{"formula": "Mg2IrGe", "sg": "P63/mmc", "xc": "DFT (r2SCAN)", "density [g/cm³]": 7.54, "energy above competing phases [meV/atom]": -76, "cohesive energy [eV/atom]": 4.13, "states at Fermi level [per eV per atom]": 0.26}
{"formula": "2H-YCuO2", "sg": "P6_3/mmc", "xc": "hybrid DFT (HSE06)", "net magnetic moment [μB/atom]": 0.00}
{"formula": "TiCrC2", "sg": "P6_3/mmc", "case": "(0001) slab", "xc": "the study of adsorption in the RPA (on RPBE's orbitals and structures)", "energy of CO on one atom less that at its best other site, in the RPA [eV]": 0.27}
{"formula": "Cs2V4O9", "sg": "I-42d", "xc": "DFT (r2SCAN)", "shear modulus [GPa]": 20, "Young's modulus [GPa]": 51}
{"formula": "Zr4AlC3", "sg": "P6_3/mmc", "case": "Ba at infinite dilution", "xc": "DFT (r2SCAN)", "heat of solution of Ba [eV]": 1.73, "heat of solution of Ba at saturation [eV]": 1.73, "change of volume by one atom of Ba [Å³]": 9.5}
{"formula": "In3GaN4", "sg": "Cm", "xc": "DFT (r2SCAN)", "volume [Å³/atom]": 14.5}
{"formula": "6H-perovskite Ba3CeRu2O9", "case": "(11-22) slab", "xc": "DFT (r2SCAN)", "remark": "perhaps lowered by a distortion", "surface energy [J/m2]": 1.14}
{"formula": "HfBe2", "sg": "P6/mmm", "xc": "DFT (r2SCAN)", "bulk modulus [GPa]": 131}
{"formula": "La3ZnO", "sg": "Imma", "xc": "r2SCAN+rVV10", "elongation of the equilibrium shape": 1.04, "flatness of the equilibrium shape": 1.008, "share of the equilibrium shape on its main form of face [%]": 18, "mean surface energy of the equilibrium shape [J/m²]": 1.09, "formation energy of a 5 nm particle [eV per atom]": -1.168, "sphericity of the equilibrium shape": 0.97}
{"formula": "Sc2InSe4", "sg": "C2/m", "xc": "DFT (r2SCAN)", "formation energy [eV/atom]": -1.53}
{"formula": "MgFeIr", "sg": "Imma", "xc": "DFT (r2SCAN)", "density [g/cm³]": 9.80, "energy above competing phases [meV/atom]": 49, "cohesive energy [eV/atom]": 4.74, "states at Fermi level [per eV per atom]": 0.55}
{"formula": "GeSi2Se6", "sg": "C2/c", "case": "As-for-Ge substitution", "xc": "the study of a defect in HSE06 (on r2SCAN+rVV10's structures)", "defect's acceptor level by HSE06, above the valence-band top [eV]": 1.28, "defect's deepest level by HSE06, from the nearer band edge [eV]": 0.90, "dopant donor level below the conduction-band bottom, by HSE06 [eV]": 1.18}
{"formula": "SrAg2GeS4", "sg": "I222", "xc": "DFT (r2SCAN)", "electronic permittivity by r2SCAN": 6.08}
{"formula": "CaNi2Ge2", "sg": "I4/mmm", "xc": "r2SCAN+rVV10", "volume [Å³/atom]": 16.2}
{"formula": "monoclinic CoGe", "sg": "C2/m", "case": "(510) surface, no spin", "xc": "DFT (r2SCAN)", "work function [eV]": 4.80}
{"formula": "MnSn2", "sg": "I4/mcm", "case": "(110) surface", "xc": "RPBE", "adsorption energy of H by RPBE [eV]": -0.20, "adsorption energy of N by RPBE [eV]": -0.10, "adsorption energy of H less that of N by RPBE [eV]": -0.10}
{"formula": "La2InN", "sg": "P6_3/mmc", "xc": "DFT (r2SCAN)", "volume [Å³/atom]": 25.7}
{"formula": "Al7BN8", "sg": "Cm", "case": "start: r²SCAN", "xc": "GW (G0W0 from r2SCAN)", "calculated band gap [eV]": 5.83}
{"formula": "alpha-diantimony tritelluride", "xc": "r2SCAN+D4", "density [g/cm³]": 6.28, "expt.": "density = 6.44 g/cm³ (tetradymite)"}
{"formula": "Ag3GeO4", "sg": "P-43n", "xc": "DFT (r2SCAN)", "shear modulus [GPa]": 21, "Young's modulus [GPa]": 60}
{"formula": "Ca3SbBO3", "sg": "P63/mmc", "xc": "G0W0 from r2SCAN", "calculated band gap by G0W0 [eV]": 3.66}
{"formula": "Ca6HfO8", "sg": "Fm-3m", "xc": "DFT (r2SCAN)", "shear modulus [GPa]": 74, "Young's modulus [GPa]": 181}
{"formula": "SrSnO2", "sg": "Pmmn", "xc": "HSE06+D3", "net magnetic moment [μB/atom]": 0.00}
{"formula": "LiMnO(AsO4)", "sg": "P-1", "xc": "r2SCAN+U+rVV10", "calculated band gap [eV]": 1.63}